Calculated properties

rhombohedral Mg$_{3}$NbGa$_{3}$ (R-3m) by r²SCAN -> formation energy per atom -0.07 eV/atom
LiAlTe2 (I-42d) by DD-RSH-CAM with spin-orbit coupling -> calculated E$_{gap}$ 3.37 eV
Na5BiO4 (P-1) by r²SCAN -> calculated minimum vertical gap between the valence and conduction bands 2.65 eV
Nb$_{2}$CuC MAX phase by r²SCAN -> ρ$_{calc}$ 7.77 g/cm³, energy relative to competing phases 192 meV atom⁻¹, E$_{coh}$ 6.34 eV/atom, electronic DOS g(E$_{F}$) 0.64 per eV per atom